DFT-r2SCAN predicts that rosiaite-type calcium metaantimonate has a Pugh ratio (K/G) of 1.92, a longitudinal acoustic velocity of 5.97 km s⁻¹, a transverse speed of sound of 3.31 km s⁻¹, a mean acoustic wave velocity of 3.69 km s⁻¹, a T_D of 462 K and a minimal lattice thermal conductivity (k_min) of 1.2 W/(m·K).

r²SCAN+rVV10 predicts that the potassium tin telluride K3SnTe3 in P2_1/c has a C46 of 1.3 GPa.